Computed values

formula & symmetry & case & method & enthalpy relative to the NiAs-type phase [meV per atom] \\
\hline
cubic calcium telluride & Pm-3m & at 1.5 GPa & r2SCAN meta-GGA & 298.0 \\